Simulation summary

When an In atom (bonded to 5 O at 2.06 to 2.43 Å) in low-density amorphous InGaZnO₄ (5.53 g/cm³) (sample 6, generated by quenching, no defect introduced) is calculated with r2SCAN meta-GGA (remark: such values missed their lab check, which had only other elements; a learned potential made the glass), the C_Q (e²qQ/h) of ¹¹⁵In is -249 MHz and the quadrupolar asymmetry parameter η_Q is 0.57.